Calculations on SnO (Cmce, no. 64) with r2SCAN+rVV10 yield a maximum eigenvalue of the hole effective-mass tensor of 4.93 m_e, a splitting between the top two valence bands at the VBM of 1.71 eV, a minimum energy separation to the next conduction band for states near the CBM of 0.78 eV, a closest approach in energy of the top valence band to the next lower band around the VBM of 1.24 eV, an energy of the lowest opposite-spin conduction state above the conduction band minimum of 0.00 eV and a splitting between the spin-up and spin-down valence band maxima of 0.00 eV.
Calculations on Sr₂BiVO₆ (Cmc2₁, no. 36) with r²SCAN yield a maximum eigenvalue of the hole effective-mass tensor of 32.83 m_e, a splitting between the top two valence bands at the VBM of 0.58 eV, a minimum energy separation to the next conduction band for states near the CBM of 0.00 eV, a closest approach in energy of the top valence band to the next lower band around the VBM of 0.49 eV, an energy of the lowest opposite-spin conduction state above the conduction band minimum of 0.00 eV and a splitting between the spin-up and spin-down valence band maxima of 0.00 eV.